Computed values

* Cd<sub>2</sub>SrAs<sub>2</sub> (space group P-3m1): HSE06@PBE computed band gap 0.79 eV
* MoCr<sub>6</sub>Nb (space group P4/mmm): SevenNet-l3i5 (machine-learned potential) (remark: without LO-TO splitting) top optical phonon 331 cm-1
* ZnCu<sub>2</sub>GeS<sub>4</sub> (space group Ama2), (001) biaxial strain, ε = -1%: DFT (r2SCAN) volume 18.4 Å³/atom
* ZnPb<sub>3</sub>Te<sub>4</sub> (space group P-43m): DFT-PBEsol energy of formation -0.12 eV/atom
* SrInB2O6 (space group R-3): MACE-MPA-0 (machine-learned potential) shear modulus (Hill average) 28.52 GPa, Young's modulus (Hill average) 77.24 GPa, elastic constant C11 159.6 GPa, elastic constant C12 77.97 GPa, elastic constant C13 63.74 GPa, elastic constant C33 97.57 GPa
* Al<sub>3</sub>In<sub>2</sub>As<sub>4</sub>Sb (space group Imm2): PET-OMat-S (machine-learned potential) lowest optical phonon at the zone centre (negative if imaginary) 41.22 cm⁻¹
* C<sub>5</sub>H<sub>12</sub>Cl<sub>2</sub>N<sub>4</sub>OZn (space group P-1): PET-OMat-S+D3(BJ) (machine-learned potential) (remark: without LO-TO splitting) top optical phonon 3481 cm-1
* MnSrSb<sub>2</sub> (space group P4/nmm), (001) biaxial strain, ε = +1.5%: hybrid DFT (HSE06) net moment 0.00 μB/atom
* Mn<sub>2</sub>Cl<sub>2</sub>BrI (space group R3m), -0.5% uniaxial deformation along [0001]: r2SCAN+rVV10 volume 26.1 Å³/atom
* InIr<sub>2</sub>Y (space group P6<sub>3</sub>/mmc), +4.5% uniaxial deformation along [1-100]: DFT (r2SCAN) lattice constant a 4.664 Å, lattice constant c 8.814 Å, density 12.21 g/cm³, mean distance to the nearest neighbour 2.695 Å, shortest distance from Ir to its first shell of neighbours 2.539 Å, longest distance from Ir to its first shell of neighbours 3.430 Å
* In4GaN4Bi (space group R3m): BEEF-vdW density of states within about 0.2 eV of the Fermi level 0.121 states/eV per atom
* AgScSi (space group P-62m): DFT-PBEsol density of states within about 0.2 eV of the Fermi level 0.206 states/eV per atom
* HgPb<sub>2</sub>SeTe<sub>2</sub> (space group I4/mmm): hybrid DFT (HSE06) density of states within about 0.2 eV of the Fermi level 0.096 states/eV per atom
* Cd2SeTe (space group P3m1), +4.5% shear strain between [0001] and [11-20]: Stillinger-Weber (force field) energy relative to the unstrained cell 4.368 meV/atom, shear stress 1.015 GPa
* AlGaAs<sub>2</sub> (space group P3m1), lattice fixed to that of GaAlP<sub>2</sub>: TM computed band gap 1.26 eV
* PdSr<sub>3</sub>Ba (space group I4mm): WC energy of formation -0.28 eV/atom
* GdLa<sub>6</sub>Se<sub>8</sub> (space group Fm-3m), (001) biaxial strain, ε = -3.6%: hybrid DFT (HSE06) density of states within about 0.4 eV of the Fermi level 0.377 states/eV per atom, spin polarisation near the Fermi level 8.19 %, largest spin moment on one atom 7.124 μB, energy relative to the unstrained cell 44.73 meV/atom, mean in-plane stress, positive in tension -7.489 GPa
* AlBPSb (space group Pm): SCAN volume 19.2 Å³/atom
* Hg<sub>4</sub>SSe<sub>3</sub> (space group Pmm2): DFT-PBEsol (remark: without LO-TO splitting) top optical phonon 243 cm-1
* Ga<sub>2</sub>InSe<sub>4</sub> (space group Pm): rev-vdW-DF2 computed band gap 0.00 eV
* AlNi<sub>6</sub>Te<sub>2</sub> (space group I4mm), -1.5% uniaxial deformation along [001]: DFT-PBEsol volume 14.0 Å³/atom
* Zr4NiGa (space group P4/mcc): PET-OMat-S (machine-learned potential) volume 19.4 Å³/atom
* Pd<sub>3</sub>Ni (space group Cmmm): PBEsol+SOC density of states within about 0.2 eV of the Fermi level 1.706 states/eV per atom, largest spin moment on one atom 0.882 μB, largest orbital moment on one atom, in size 0.091 μB
* InGa6As7 (space group R3m): PET-OMat-S (machine-learned potential) volume 24.6 Å³/atom
* Cd<sub>2</sub>Mg<sub>2</sub>Cs<sub>4</sub>Sb<sub>3</sub>As (space group Fmm2): DFT (r2SCAN) mean electron mass 0.20 m_e
* C<sub>16</sub>Co<sub>2</sub>F<sub>24</sub>Se<sub>8</sub> (space group P-1): PBEsol+SOC largest spin moment on one atom 0.781 μB, largest orbital moment on one atom, in size 0.050 μB
* SnGe<sub>2</sub>C<sub>4</sub>Si (space group Aem2): hybrid DFT (HSE06) volume 12.3 Å³/atom
* SrCuSeF (space group P4/nmm), +1.5% biaxial strain in the (001) plane: MS2 median energy of the optical transitions 5.658 eV
* AgIn<sub>4</sub>Ni (space group P4/mmm), (001) biaxial strain, ε = +0.5%: DFT (LDA) density of states within about 0.2 eV of the Fermi level 0.416 states/eV per atom
* Pd<sub>9</sub>Cr<sub>2</sub>Mg (space group I4/mmm): PET-OMat-S (machine-learned potential) (remark: not the ground state; without LO-TO splitting) top optical phonon 257 cm-1
* AlLaSiO<sub>5</sub> (space group C2/c): LAK (remark: doubtful) hole mass (harmonic mean over directions) 3.306 m_e
* Zn<sub>4</sub>CdMgO<sub>6</sub> (space group P3), (0001) biaxial strain, ε = -3%: LMBJ computed band gap 2.80 eV